## CH2CHCH2 overlayer on Mo(321), periodic surface cell of 1.11 square nanometres
r²SCAN+rVV10//rev-vdW-DF2 results
mean formation energy per adsorbate at 0.9 per nm², against CH4(g) and H2(g): 1.12 eV
mean formation energy per adsorbate at 1.8 per nm², against CH4(g) and H2(g): 1.11 eV
mean formation energy per adsorbate at 2.7 per nm², against CH4(g) and H2(g): 1.19 eV
mean formation energy per adsorbate at 3.6 per nm², against CH4(g) and H2(g): 1.33 eV
mean formation energy per adsorbate at 4.5 per nm², against CH4(g) and H2(g): 1.80 eV
mean formation energy per adsorbate at 5.4 per nm², against CH4(g) and H2(g): 2.15 eV

## CH3O/CoAl(110), Al/Co-terminated surface, periodic surface cell of 0.91 square nanometres
r²SCAN+rVV10//rev-vdW-DF2 results
remark: not checked against measurements; the slab's lower magnetic state isn't used
Ē_f per adsorbate (θ = 1.1 nm⁻², zero of energy: CH4(g), H2O(g), H2(g)): -0.07 eV
Ē_f per adsorbate (θ = 2.2 nm⁻², zero of energy: CH4(g), H2O(g), H2(g)): -0.10 eV
Ē_f per adsorbate (θ = 4.4 nm⁻², zero of energy: CH4(g), H2O(g), H2(g)): -0.08 eV
Ē_f per adsorbate (θ = 6.6 nm⁻², zero of energy: CH4(g), H2O(g), H2(g)): 0.12 eV
Ē_f per adsorbate (θ = 7.7 nm⁻², zero of energy: CH4(g), H2O(g), H2(g)): 0.15 eV
Ē_f per adsorbate (θ = 8.8 nm⁻², zero of energy: CH4(g), H2O(g), H2(g)): 0.21 eV

## adlayer of Cp on Si-terminated hexagonal MoSi2(10-11), periodic surface cell of 1.07 square nanometres
RPBE//rev-vdW-DF2 results
remark: not checked against measurements; the surface itself rearranges
mean formation energy per adsorbate at 4.7 per nm², against CH4(g) and H2(g): 7.61 eV

## (CH3)3CN/Al3Ta(110) adlayer system with Al termination, periodic surface cell of 1.4 square nanometres
optB88-vdW//rev-vdW-DF2 results
remark: not checked against measurements
Ē_f per adsorbate (θ = 0.7 nm⁻², zero of energy: CH4(g), NH3(g), H2(g)): 1.38 eV
Ē_f per adsorbate (θ = 1.4 nm⁻², zero of energy: CH4(g), NH3(g), H2(g)): 1.34 eV
Ē_f per adsorbate (θ = 2.2 nm⁻², zero of energy: CH4(g), NH3(g), H2(g)): 1.49 eV
Ē_f per adsorbate (θ = 2.9 nm⁻², zero of energy: CH4(g), NH3(g), H2(g)): 1.57 eV
Ē_f per adsorbate (θ = 3.6 nm⁻², zero of energy: CH4(g), NH3(g), H2(g)): 1.82 eV
Ē_f per adsorbate (θ = 4.3 nm⁻², zero of energy: CH4(g), NH3(g), H2(g)): 2.08 eV

## adlayer of hfac on Cu(111), 1.41 nm² cell, hfac: hexafluoroacetylacetonate
rev-vdW-DF2 results
remark: not checked against measurements; lies above a mixture of thinner and denser layers in rev-vdW-DF2
adsorbate formation energy, averaged over the adlayer at 1.4/nm², with respect to H2O(g), CH4(g), HF(g) and H2(g): 9.27 eV

## Cp overlayer on the (10-11) face of ruthenium, periodic surface cell of 1.59 square nanometres
RPBE//rev-vdW-DF2 results
remark: not checked against measurements
mean formation energy per adsorbate at 0.6 per nm², against CH4(g) and H2(g): 5.30 eV
mean formation energy per adsorbate at 1.3 per nm², against CH4(g) and H2(g): 5.42 eV
mean formation energy per adsorbate at 1.9 per nm², against CH4(g) and H2(g): 5.54 eV
mean formation energy per adsorbate at 2.5 per nm², against CH4(g) and H2(g): 5.63 eV
mean formation energy per adsorbate at 3.2 per nm², against CH4(g) and H2(g): 5.91 eV
mean formation energy per adsorbate at 3.8 per nm², against CH4(g) and H2(g): 6.27 eV

## adlayer of EtCp on Si-terminated CoSi2(111), periodic surface cell of 1.12 square nanometres
r²SCAN+rVV10//rev-vdW-DF2 results
remark: not checked against measurements
mean formation energy per adsorbate at 0.9 per nm², against CH4(g) and H2(g): 6.96 eV
mean formation energy per adsorbate at 1.8 per nm², against CH4(g) and H2(g): 7.08 eV
mean formation energy per adsorbate at 2.7 per nm², against CH4(g) and H2(g): 7.11 eV
mean formation energy per adsorbate at 3.6 per nm², against CH4(g) and H2(g): 7.42 eV

## CH3O/Al3Sc(111), Al/Sc-terminated surface, periodic surface cell of 1.16 square nanometres
r²SCAN+rVV10//rev-vdW-DF2 results
remark: not checked against measurements; the surface itself rearranges; at best metastable in rev-vdW-DF2
Ē_f per adsorbate (θ = 11.2 nm⁻², zero of energy: CH4(g), H2O(g), H2(g)): 0.01 eV

## IrSi(011) (Si termination, axes b < a < c) with an OH adlayer, periodic surface cell of 1.57 square nanometres
optB88-vdW//rev-vdW-DF2 results
remark: not checked against measurements; the surface itself rearranges; lies above a mixture of thinner and denser layers in rev-vdW-DF2; the thin slab's top layer has slid
mean formation energy per adsorbate at 15.3 per nm², against H2O(g) and H2(g): -0.54 eV

## an adlayer of CHC on Si-terminated TiSi(210) (axes b < c < a), 0.97 nm² cell
r²SCAN+rVV10//rev-vdW-DF2 results
remark: not checked against measurements; the surface itself rearranges
mean formation energy per adsorbate at 6.2 per nm², against CH4(g) and H2(g): 3.45 eV
mean formation energy per adsorbate at 7.2 per nm², against CH4(g) and H2(g): 3.59 eV
mean formation energy per adsorbate at 9.2 per nm², against CH4(g) and H2(g): 3.79 eV

## an adlayer of CN on Si-terminated MnP-type RhSi(011) (axes b < a < c), 1.58 nm² cell
optB88-vdW//rev-vdW-DF2 results
remark: not checked against measurements; the surface itself rearranges; at best metastable in rev-vdW-DF2; may be far too high, as forms that rebuild the surface were set aside
Ē_f per adsorbate (θ = 12.6 nm⁻², zero of energy: CH4(g), NH3(g), H2(g)): 3.14 eV

## I adlayer on the Al-terminated NiAl(100) surface, periodic surface cell of 1.0 square nanometres
r²SCAN+rVV10//rev-vdW-DF2 results
remark: not checked against measurements
ΔEf per adsorbate at 7.0 nm^-2 vs. I2(g), mean: -2.22 eV
ΔEf per adsorbate at 8.0 nm^-2 vs. I2(g), mean: -1.94 eV
ΔEf per adsorbate at 9.0 nm^-2 vs. I2(g), mean: -1.68 eV

## Br adlayer on the Si-terminated Mo3Si(110) surface, periodic surface cell of 1.35 square nanometres
optB88-vdW//rev-vdW-DF2 results
remark: not checked against measurements; at best metastable in rev-vdW-DF2
ΔEf per adsorbate at 11.8 nm^-2 vs. Br2(g), mean: -0.86 eV

## CN overlayer on Ni(111), periodic surface cell of 0.85 square nanometres
r²SCAN+rVV10//rev-vdW-DF2 results
remark: not checked against measurements; the surface itself rearranges
Ē_f per adsorbate (θ = 5.9 nm⁻², zero of energy: CH4(g), NH3(g), H2(g)): 2.34 eV
Ē_f per adsorbate (θ = 7.1 nm⁻², zero of energy: CH4(g), NH3(g), H2(g)): 2.51 eV

## layer of N adatoms on the (111) surface of Pt, periodic surface cell of 1.29 square nanometres
optB88-vdW//rev-vdW-DF2 results
ΔEf per adsorbate at 0.8 nm^-2 vs. N2(g), mean: 0.25 eV
ΔEf per adsorbate at 2.3 nm^-2 vs. N2(g), mean: 0.31 eV
ΔEf per adsorbate at 4.7 nm^-2 vs. N2(g), mean: 0.52 eV
ΔEf per adsorbate at 5.4 nm^-2 vs. N2(g), mean: 0.57 eV
ΔEf per adsorbate at 7.0 nm^-2 vs. N2(g), mean: 0.78 eV
ΔEf per adsorbate at 9.3 nm^-2 vs. N2(g), mean: 1.08 eV

## N-adsorbed γ-TiAl(110), Al-terminated, periodic surface cell of 1.37 square nanometres
rev-vdW-DF2 results
remark: not checked against measurements
ΔEf per adsorbate at 0.7 nm^-2 vs. N2(g), mean: -2.10 eV
ΔEf per adsorbate at 2.2 nm^-2 vs. N2(g), mean: -2.11 eV

## adlayer of RhCp on Rh(111), periodic surface cell of 1.57 square nanometres
RPBE//rev-vdW-DF2 results
remark: not checked against measurements; lies above a mixture of thinner and denser layers in rev-vdW-DF2
average formation energy per adsorbed species at 1.3 per square nanometre, referred to solid rhodium and the gases CH4 and H2: 6.42 eV
average formation energy per adsorbed species at 5.1 per square nanometre, referred to solid rhodium and the gases CH4 and H2: 7.63 eV

## adsorption layer of SiCl on the (021) facet of TiSi2 (C49 phase, silicon termination, cell edges a < c < b), periodic surface cell of 1.36 square nanometres
optB88-vdW//rev-vdW-DF2 results
remark: not checked against measurements; the surface itself rearranges
Ē_f per adsorbate (θ = 5.2 nm⁻², zero of energy: SiH4(g), HCl(g), H2(g)): -1.30 eV
Ē_f per adsorbate (θ = 8.1 nm⁻², zero of energy: SiH4(g), HCl(g), H2(g)): -1.18 eV

## NH2/TaSi2(10-12) adlayer system with Si termination, periodic surface cell of 1.53 square nanometres
optB88-vdW//rev-vdW-DF2 results
remark: not checked against measurements
mean formation energy per adsorbate at 0.7 per nm², against NH3(g) and H2(g): -1.24 eV
mean formation energy per adsorbate at 2.0 per nm², against NH3(g) and H2(g): -1.19 eV
mean formation energy per adsorbate at 3.9 per nm², against NH3(g) and H2(g): -1.02 eV

## CH3CH(CH2)CH3-covered Al-terminated θ-CuAl2(001), periodic surface cell of 1.46 square nanometres
RPBE//rev-vdW-DF2 results
remark: not checked against measurements; lies above a mixture of thinner and denser layers in rev-vdW-DF2
mean formation energy per adsorbate at 2.1 per nm², against CH4(g) and H2(g): 3.05 eV

## CH3O adlayer/β-Mo2N(001) (Mo/N-terminated), periodic surface cell of 1.08 square nanometres
optB88-vdW//rev-vdW-DF2 results
remark: not checked against measurements; the surface itself rearranges; a forced packing, past saturation
Ē_f per adsorbate (θ = 12.0 nm⁻², zero of energy: CH4(g), H2O(g), H2(g)): 0.61 eV
Ē_f per adsorbate (θ = 13.0 nm⁻², zero of energy: CH4(g), H2O(g), H2(g)): 0.95 eV

## an adlayer of CH3C on Ni/Si-terminated NiSi(010) (axes b < a < c), 1.16 nm² cell
optB88-vdW//rev-vdW-DF2 results
remark: not checked against measurements; the surface itself rearranges
mean formation energy per adsorbate at 5.2 per nm², against CH4(g) and H2(g): 1.68 eV
mean formation energy per adsorbate at 6.9 per nm², against CH4(g) and H2(g): 1.85 eV
mean formation energy per adsorbate at 7.8 per nm², against CH4(g) and H2(g): 1.95 eV
mean formation energy per adsorbate at 8.7 per nm², against CH4(g) and H2(g): 2.06 eV
mean formation energy per adsorbate at 11.3 per nm², against CH4(g) and H2(g): 2.63 eV

## cyclopentadienyl (Cp) adlayer on Co/Si-terminated CoSi(100), periodic surface cell of 1.56 square nanometres
optB88-vdW//rev-vdW-DF2 results
remark: not checked against measurements
mean formation energy per adsorbate at 5.1 per nm², against CH4(g) and H2(g): 5.80 eV

## NH/TiN(100), N/Ti-terminated surface, periodic surface cell of 1.07 square nanometres
r²SCAN+rVV10//rev-vdW-DF2 results
remark: not checked against measurements; the surface itself rearranges
mean formation energy per adsorbate at 8.4 per nm², against NH3(g) and H2(g): 0.85 eV
mean formation energy per adsorbate at 9.3 per nm², against NH3(g) and H2(g): 0.89 eV